Calculated properties

monoclinic Ag1 Mn1 O2 [C2/m], -2% biaxial strain in the (100) plane by PET-OMat-S (machine-learned potential) (remark: not the ground state) => energy relative to the unstrained cell 6.111 meV/atom, mean in-plane stress, positive in tension -3.635 GPa
trigonal Al2 C3 Ta1 [P-3m1], +2% biaxial strain in the (10-10) plane, other dimensions held by MACE-MPA-0 (machine-learned potential) => energy relative to the unstrained cell 12.03 meV/atom, mean in-plane stress, positive in tension 8.932 GPa
triclinic Al2 Ba1 Se6 Si1 [P1], +2.4% biaxial strain in the (010) plane, other dimensions held by PBEsol => energy relative to the unstrained cell 5.926 meV/atom, mean in-plane stress, positive in tension 1.413 GPa
monoclinic ordered Mg₀.₆Zn₀.₄O [C2/m], +0.75% biaxial strain in the (010) plane by PBEsol => energy relative to the unstrained cell 1.159 meV/atom, mean in-plane stress, positive in tension 2.583 GPa
monoclinic As1 Cd2 Ge2 P3 [C2], +2% uniaxial strain along [100], other dimensions held by PBEsol => energy relative to the unstrained cell 3.166 meV/atom, uniaxial stress, positive in tension 2.196 GPa
tetragonal Cs2 F5 Zn1 [P4/mmm], +2% biaxial strain in the (001) plane, other dimensions held by PBEsol => energy relative to the unstrained cell 2.235 meV/atom, mean in-plane stress, positive in tension 0.782 GPa
monoclinic Ba1 Bi2 S5 Sr1 [Cm], +3.6% shear strain between [100] and [010] by PBEsol => energy relative to the unstrained cell 2.742 meV/atom, shear stress 0.852 GPa
tetragonal Al1 H1 O3 Sr2 [I4mm], -3% biaxial strain in the (110) plane by SevenNet-0 (machine-learned potential) => energy relative to the unstrained cell 15.39 meV/atom, mean in-plane stress, positive in tension -6.455 GPa